{"formula": "Na2CaHfTe4", "sg": "P2/m", "case": "biaxially strained by +2% in the (010) plane, cell otherwise fixed", "xc": "DD-PBE0", "calculated smallest direct gap [eV]": 0.969}
{"formula": "Al5B2P2As5", "sg": "R3m", "case": "+2% biaxial strain in the (0001) plane", "xc": "MACE-MPA-0 (machine-learned potential)", "energy relative to the unstrained cell [meV/atom]": 7.857, "mean in-plane stress, positive in tension [GPa]": 3.138}
{"formula": "C2H4Sb4", "sg": "P2_1/c", "xc": "r²SCAN+D3(BJ)", "remark": "doubtful", "lattice constant a [Å]": 3.616}
{"formula": "AgCdAsS4", "sg": "I-4", "xc": "EV93", "calculated smallest direct gap [eV]": 2.014}
{"formula": "T′-phase La2CuO4", "case": "+1.2% shear, axes [100] and [001]", "xc": "LDA", "density of states within about 0.2 eV of the Fermi level [states/eV per atom]": 0.168, "energy relative to the unstrained cell [meV/atom]": 0.326, "shear stress [GPa]": 0.627}
{"formula": "ordered MnS0.5Se0.5", "sg": "I4_1/amd", "xc": "TM", "remark": "not the ground state; doubtful: it includes the strain energy of another functional's geometry", "energy of formation [eV/atom]": -0.48}
{"formula": "TaRuCo2", "sg": "I4/mmm", "case": "-1.6% (001) biaxial strain", "xc": "LDA", "density of states within about 0.2 eV of the Fermi level [states/eV per atom]": 0.857, "mean Fermi velocity [10⁵ m/s]": 2.998}
{"formula": "GaNbO4", "sg": "C2/m", "case": "+3% (001) biaxial strain", "xc": "HSE06+BSE", "binding energy of the lowest direct exciton [eV]": 1.058, "energy of the lowest bright exciton [eV]": 4.412, "refractive index at 589 nm with excitons": 2.181}